First-principles data

We ran r²SCAN on Na2Ca2V3O10 (space group I4/mmm) and found that its largest single-site spin moment (m_max) is 0.250 μB.

When HgCd2O3 (space group Cm) is calculated with PBE, the ΔEf is -0.7 eV per atom.

When Ru (hexagonal, P63/mmc) at ambient pressure is measured, the melting point is 2334 °C. When hcp ruthenium (at 2.5 GPa) is calculated with PBEsol, the N(E) within ~0.2 eV of EF is 0.783 states/eV per atom, the avg. Fermi velocity vF is 6.652 10⁵ m/s and the melting temperature is 2802 K.

We ran MACE-MPA-0+D3(BJ) (machine-learned potential) on LaLuAl2O6 (space group P-3m1) (at 5 GPa) and found that its average volume per atom is 12 Å^3/atom.